Calculated properties

## Nb2MoCo (P4/mmm)
r²SCAN results
unscreened Drude plasma energy: 5.38 eV
lowest unscreened intraband plasma energy over electric-field directions: 5.17 eV
lowest plasmon energy: 14.43 eV
solar absorptance of an opaque sample: 37 %
daylight transmittance of a 10 nm film: 11 %
hyperbolic bandwidth: 0.00 eV

## CuMn5(PO4)4 (P21, no. 4)
r2SCAN+U results
shortest P–O bond length: 1.52 Å
shortest Cu–O bond length: 1.92 Å
shortest Mn–O bond length: 1.97 Å

## RbBi3O4Cl2 (Amm2, no. 38)
r²SCAN results
electron effective mass m*: 0.56 mₑ

## U2IrC2 (I4/mmm, no. 139)
r²SCAN results
unscreened plasma frequency: 2.82 eV
Fermi velocity v_F (rms): 2.66 ×10⁵ m/s
ρλ: 20.4 ×10⁻¹⁶ Ω m²
min. plasma freq.: 1.70 eV
maximum plasma frequency: 3.24 eV
resistivity × MFP along the best axis: 17.2 ×10⁻¹⁶ Ω m²

## Ag2CuO2 (Immm, no. 71)
r²SCAN results
magnetic moment: 0.0 Bohr magnetons per atom

## Sr3Al2Sn3 (Cmcm)
HSE results
theoretical VBM–CBM gap: 0.0 eV

## VH2P3O10 (P21/c, no. 14)
r2SCAN+U results
compression modulus: 33 GPa

## Ca6As2PI3 (C2/m, no. 12)
r2SCAN+rVV10 results
E_above_hull: 0.0 meV/atom
E_coh: 3.93 eV atom⁻¹
crystallographic density D_x: 3.70 g/cm^3
formation energy with SOC: -1.643 eV atom⁻¹

## CsAlCr2O8 (C2/m, no. 12)
r2SCAN shifted to the HSE06 gap results
refractive index n for 589 nm light polarised nearly normal to the b–c plane: 2.00
refractive index n_b at 589 nm: 2.04
refractive index at 589 nm at 3° to the c axis: 2.04

## PdNb3S6 (R-3, no. 148)
r²SCAN results
magnetic moment: 0.0 Bohr magnetons per atom

## LaTiB4 (P6/mmm, no. 191)
r²SCAN results
absolute value of the nuclear quadrupole coupling constant of titanium: 10.2 MHz
highest NQR transition frequency for Ti: 2.18 MHz
EFG V_zz (B): 0.52 ×10²¹ V/m²
B quadrupolar asymmetry parameter η_Q: 0.00
absolute value of the nuclear quadrupole coupling constant of boron: 0.508 MHz
highest NQR transition frequency for B: 0.254 MHz

## Ba4Zn3In (Pmm2, no. 25)
r²SCAN results
EFG V_zz (In): 9.57 ×10²¹ V/m²
In quadrupolar asymmetry parameter η_Q: 0.40
absolute value of the nuclear quadrupole coupling constant of indium: 179 MHz
highest NQR transition frequency for In: 29.4 MHz